| compound | system | functional | remark | result |
|---|---|---|---|---|
| amorphous mixed oxide of indium, gallium and zinc in the atomic proportions 2:1:3 | Zn atom (bonded to 5 O at 1.94 to 2.25 Å), defect-free, melt-quenched sample 2 | r²SCAN | such values missed their lab check; a learned potential made the glass | quadrupole coupling C_Q of ⁶⁷Zn -25.3 MHz; field-gradient asymmetry η 0.61 |
| amorphous InGaZnO4 of low density (5.53 g/cm³) | Zn atom (bonded to 5 O; to 4 O without the defect; 3.63 Å from the defect) at interstitial H (charge -1; as H on metal; nearest metals Zn at 1.7 Å, In at 1.9 Å, Ga at 3.1 Å, Ga at 3.4 Å and Zn at 3.4 Å) | HSE06 on r2SCAN geometries | such values missed their lab check; a learned potential made the glass; usually not the lowest form at this charge | quadrupole coupling C_Q of ⁶⁷Zn -26.4 MHz |
| amorphous mixed oxide of indium, gallium and zinc in the atomic proportions 1:1:4 | Zn atom (bonded to 4 O and 1 H; to 5 O without the defect; 1.86 Å from the defect) at an O vacancy holding one H (charge +1; as H on metal; the missing O was bonded to 1 In and 3 Zn; nearest metals Zn at 1.9 Å, Zn at 1.9 Å, Zn at 1.9 Å, In at 2.4 Å and Zn at 3.4 Å) | r²SCAN | such values missed their lab check; a learned potential made the glass | quadrupole coupling C_Q of ⁶⁷Zn 10.3 MHz; field-gradient asymmetry η 0.40 |
| non-crystalline In-Zn oxide of metal composition In:Zn = 1:3 | Zn atom (bonded to 4 O; 3.83 Å from the defect) at interstitial H (charge +1; as a hydroxyl; nearest metals Zn at 2.3 Å, Zn at 2.3 Å, Zn at 2.5 Å, Zn at 2.5 Å and In at 2.6 Å) | LAK on r2SCAN geometries | such values missed their lab check; a learned potential made the glass | quadrupole coupling C_Q of ⁶⁷Zn 18.2 MHz |
| amorphous mixed oxide of indium, gallium and zinc in the atomic proportions 1:3:6 | Zn atom (bonded to 3 O and 1 H; to 4 O without the defect; 1.78 Å from the defect) at an O vacancy holding two H (charge 0; as two H on metals; the missing O was bonded to 1 In, 1 Ga and 2 Zn; nearest metals Ga at 1.8 Å, Zn at 1.8 Å, Zn at 2.5 Å, In at 2.9 Å and Zn at 3.5 Å) | HSE06 on r2SCAN geometries | such values missed their lab check; a learned potential made the glass; includes a lasting rearrangement of the glass | quadrupole coupling C_Q of ⁶⁷Zn 25.7 MHz |
| amorphous mixed oxide of indium, gallium and zinc in the atomic proportions 1:1:2 | Zn atom (bonded to 4 O; 3.07 Å from the defect) at interstitial H (charge -1; as H on metal; nearest metals Zn at 1.7 Å, Zn at 1.8 Å, Ga at 2.2 Å, Zn at 2.9 Å and Zn at 3.1 Å) | r²SCAN | such values missed their lab check; a learned potential made the glass; usually not the lowest form at this charge; includes a lasting rearrangement of the glass | quadrupole coupling C_Q of ⁶⁷Zn 23.7 MHz; field-gradient asymmetry η 0.59 |
| amorphous mixed oxide of indium, gallium and zinc in the atomic proportions 4:2:3 | Zn atom (bonded to 4 O; 3.77 Å from the defect) at an O vacancy holding one H (charge +1; as H on metal; the missing O was bonded to 1 In, 1 Ga and 1 Zn; nearest metals Ga at 1.9 Å, Zn at 2.3 Å, In at 2.6 Å, Zn at 3.0 Å and In at 3.5 Å) | LAK on r2SCAN geometries | such values missed their lab check; a learned potential made the glass | quadrupole coupling C_Q of ⁶⁷Zn 17.5 MHz |
| non-crystalline In-Zn oxide of metal composition In:Zn = 1:2 | Zn atom (bonded to 5 O; to 4 O without the defect; 3.81 Å from the defect) at an O vacancy (charge +2; the missing O was bonded to 1 In and 3 Zn; nearest metals In at 2.3 Å, Zn at 2.4 Å, Zn at 2.5 Å, Zn at 2.7 Å and Zn at 3.3 Å) | r²SCAN | such values missed their lab check; a learned potential made the glass | quadrupole coupling C_Q of ⁶⁷Zn -9.7 MHz; field-gradient asymmetry η 0.89 |
| amorphous In-Ga-Zn oxide (In:Ga:Zn = 2:1:1) | Zn atom (bonded to 5 O; to 4 O without the defect; 3.79 Å from the defect) at an O vacancy (charge 0; the missing O was bonded to 3 In and 1 Zn; nearest metals Zn at 1.7 Å, In at 2.1 Å, In at 2.1 Å, In at 2.6 Å and In at 3.5 Å) | HSE06 on r2SCAN geometries | such values missed their lab check; a learned potential made the glass | quadrupole coupling C_Q of ⁶⁷Zn 17.4 MHz |
| amorphous In-Zn oxide (In:Zn = 5:1) | Zn atom (bonded to 4 O; 2.63 Å from the defect) at interstitial H (charge +1; as a hydroxyl; nearest metals Zn at 2.6 Å, In at 2.7 Å, Zn at 2.8 Å, In at 2.9 Å and In at 3.2 Å) | r²SCAN | such values missed their lab check; a learned potential made the glass | quadrupole coupling C_Q of ⁶⁷Zn -16.1 MHz; field-gradient asymmetry η 0.58 |
| non-crystalline Ga-Zn oxide of metal composition Ga:Zn = 1:2 | Zn atom (bonded to 4 O; 2.70 Å from the defect) at an O vacancy (charge 0; the missing O was bonded to 2 Ga and 1 Zn; nearest metals Ga at 1.5 Å, Ga at 1.6 Å, Zn at 2.0 Å, Zn at 2.7 Å and Zn at 3.6 Å) | r²SCAN | such values missed their lab check; a learned potential made the glass | quadrupole coupling C_Q of ⁶⁷Zn 21.3 MHz; field-gradient asymmetry η 0.23 |
| amorphous mixed oxide of indium, gallium and zinc in the atomic proportions 3:1:2 | Zn atom (bonded to 4 O; 2.28 Å from the defect) at interstitial H (charge -1; as a hydroxyl; nearest metals Zn at 2.3 Å, Ga at 2.4 Å, Zn at 2.7 Å, In at 2.8 Å and Ga at 2.8 Å) | LAK on r2SCAN geometries | such values missed their lab check; a learned potential made the glass; it may ionize in a larger cell; metals trap two of the electrons, and in HSE06 such forms are almost never as stable as charge +1; includes a lasting rearrangement of the glass | quadrupole coupling C_Q of ⁶⁷Zn -21.6 MHz |
| amorphous mixed oxide of indium, gallium and zinc in the atomic proportions 1:2:1 | Zn atom (neighbours O at 1.94, 1.97, 2.15 and 2.43 Å; H at 1.66 Å; nearest metal Zn at 2.97 Å; 1.66 Å from the defect) at an O vacancy holding one H (charge -1; as H on metal; the missing O was bonded to 1 In, 1 Ga and 1 Zn; nearest metals In at 2.0 Å, Zn at 2.1 Å, Ga at 2.6 Å, Ga at 3.2 Å and Zn at 3.5 Å) | HSE06 on r2SCAN geometries | such values missed their lab check; a learned potential made the glass; metals trap two of the electrons, and in HSE06 such forms are almost never as stable as charge +1; includes a lasting rearrangement of the glass | quadrupole coupling C_Q of ⁶⁷Zn 17.7 MHz; field-gradient asymmetry η 0.76 |
| amorphous In-Ga-Zn oxide (In:Ga:Zn = 5:1:6) | Zn atom (bonded to 4 O; 3.19 Å from the defect) at interstitial H (charge -1; as a hydroxyl; nearest metals Zn at 2.5 Å, In at 2.6 Å, In at 2.6 Å, Ga at 2.7 Å and Zn at 2.9 Å) | r²SCAN | such values missed their lab check; a learned potential made the glass; it may ionize in a larger cell; metals trap two of the electrons, and in HSE06 such forms are almost never as stable as charge +1 | quadrupole coupling C_Q of ⁶⁷Zn 18.3 MHz; field-gradient asymmetry η 0.55 |
| amorphous In-Zn oxide (In:Zn = 1:1) | Zn atom (bonded to 4 O; 2.95 Å from the defect) at an O vacancy holding two H (charge 0; as two H on metals; the missing O was bonded to 3 In and 1 Zn; nearest metals Zn at 1.9 Å, In at 2.1 Å, In at 2.2 Å, In at 2.7 Å and Zn at 3.2 Å) | HSE06 on r2SCAN geometries | such values missed their lab check; a learned potential made the glass | quadrupole coupling C_Q of ⁶⁷Zn 11.0 MHz |
| amorphous In-Ga-Zn oxide (In:Ga:Zn = 2:3:1) | Zn atom (bonded to 4 O; 3.10 Å from the defect) at an O vacancy holding two H (charge 0; as two H on metals; the missing O was bonded to 1 In and 2 Ga; nearest metals Ga at 1.8 Å, In at 2.1 Å, Ga at 2.5 Å, Zn at 3.3 Å and Ga at 3.4 Å) | r²SCAN | such values missed their lab check; a learned potential made the glass | quadrupole coupling C_Q of ⁶⁷Zn -23.5 MHz; field-gradient asymmetry η 0.47 |